Computed values

LaMoO₄Br (space group P-1, No. 2) by HSE06 → computed minimum direct band gap 3.55 eV
LiRhPb6 (space group R-3) by r2SCAN → mean atomic volume 28 Å^3/atom